First-principles data

Calculations on CoGe4Ir3 (space group Pm, #6) with PBEsol yield a D(E) averaged from about 0.4 eV below to about 0.4 eV above EF of 0.617 states/eV per atom, a VRH shear modulus G of 60.43 GPa, an E_Hill of 163.2 GPa, a maximum zone-centre phonon frequency ω_max of the modelled cell of 275.2 cm-1, a formation energy referenced to the Pnma phases of CoGe and IrGe of 6.304 meV atom⁻¹ and a ν_VRH of 0.350.
Calculations on As2Fe2Rb (space group I4/mmm, #139) with LDA (remark: doubtful: it relaxed to a cell whose proportions differ from the given one's by over 8%) yield a D(E) averaged from about 0.4 eV below to about 0.4 eV above EF of 0.803 states/eV per atom, a spin polarization around the Fermi energy of -52.22 % and a maximum local spin moment of 0.805 Bohr magnetons.